{"formula": "C2HfSi", "sg": "P3m1", "xc": "PBE", "C13 [GPa]": 97.66, "C33 [GPa]": 360.9, "C44 [GPa]": 15.67, "Poisson's ratio (Voigt–Reuss–Hill average)": 0.361}
{"formula": "GePb2Sn", "sg": "P-4m2", "xc": "PBEsol", "C13 [GPa]": 30.88, "C33 [GPa]": 51.77, "C44 [GPa]": 21.39, "Poisson's ratio (Voigt–Reuss–Hill average)": 0.315, "longitudinal wave velocity of the polycrystalline aggregate [km/s]": 2.862, "polycrystalline shear wave velocity [km/s]": 1.488}
{"formula": "hcp Al", "sg": "P63/mmc", "experimental value": "Al (Fm-3m): Poisson's ratio = 0.33 (cast), longitudinal speed of sound = 6300 m/s (typical value), transverse speed of sound = 3.04 km/s (approximate)", "xc": "r2SCAN+rVV10", "C13 [GPa]": 61.71, "C33 [GPa]": 143.4, "C44 [GPa]": 20.96, "Poisson's ratio (Voigt–Reuss–Hill average)": 0.347, "longitudinal wave velocity of the polycrystalline aggregate [km/s]": 6.819, "polycrystalline shear wave velocity [km/s]": 3.301}
{"formula": "Cd3SSe5Zn3", "sg": "P3m1", "xc": "PBE", "C13 [GPa]": 32.82, "C33 [GPa]": 96.66, "C44 [GPa]": 16.24, "Poisson's ratio (Voigt–Reuss–Hill average)": 0.331, "longitudinal wave velocity of the polycrystalline aggregate [km/s]": 3.864, "polycrystalline shear wave velocity [km/s]": 1.944}
{"formula": "CNSc2", "sg": "R-3m", "xc": "LDA", "C13 [GPa]": 122.9, "C33 [GPa]": 337.4, "C44 [GPa]": 132.4, "Poisson's ratio (Voigt–Reuss–Hill average)": 0.273, "longitudinal wave velocity of the polycrystalline aggregate [km/s]": 8.978, "polycrystalline shear wave velocity [km/s]": 5.017}
{"formula": "CdMgTe3Zn", "sg": "P3m1", "xc": "PBEsol", "C13 [GPa]": 27.86, "C33 [GPa]": 73.68, "C44 [GPa]": 12.47, "Poisson's ratio (Voigt–Reuss–Hill average)": 0.338, "longitudinal wave velocity of the polycrystalline aggregate [km/s]": 3.479, "polycrystalline shear wave velocity [km/s]": 1.721}
{"formula": "BiCu2GaO4", "sg": "P-3m1", "xc": "PBEsol", "C13 [GPa]": 115.4, "C33 [GPa]": 361.5, "C44 [GPa]": 17.61, "Poisson's ratio (Voigt–Reuss–Hill average)": 0.395, "longitudinal wave velocity of the polycrystalline aggregate [km/s]": 4.576, "polycrystalline shear wave velocity [km/s]": 1.905}
{"formula": "Ga2SeTe", "sg": "P-6m2", "xc": "r2SCAN+D3(BJ)", "C13 [GPa]": 9.41, "C33 [GPa]": 29.11, "C44 [GPa]": 9.46, "Poisson's ratio (Voigt–Reuss–Hill average)": 0.232}